Within r2SCAN, the (1 0 1) surface of monoclinic ordered LiHg0.5Zn0.5GaS3 (space group C2) is found to have a γ_surf of 0.51 J m⁻². Within HSE06, monoclinic VAuO4 (space group P21/m) is found to have a calculated VBM–CBM gap of 2.35 eV. Within r2SCAN+rVV10, orthorhombic SnZnAsP (space group I212121) is found to have a net magnetic moment μ of 0.00 Bohr magnetons per atom. BaBi3 (space group Pm-3m) was studied in r2SCAN, where its formation energy from the elements equals -0.53 eV per atom.